Q: What does r²SCAN give for a neutral O vacancy in lithium dysprosium double tungstate [P2/c] (remark: 4f moments left out)?
A: The total magnetic moment difference (cell with one vacancy minus perfect cell) is 0.00 Bohr magnetons.

Q: What does r2SCAN+rVV10 give for the (021) facet of HgGeS [Pmmn]?
A: The surface energy σ is 0.3 J/m2.